{"formula": "Mo2ReMnNb8", "sg": "C2/m", "xc": "r2SCAN", "mean distance from Re to its 8 nearest neighbours [Å]": 2.760, "mean distance from Mn to its 8 nearest neighbours [Å]": 2.731}
{"formula": "Al2ReMn3", "sg": "Amm2", "xc": "r2SCAN", "mean distance from Re to its 8 nearest neighbours [Å]": 2.507}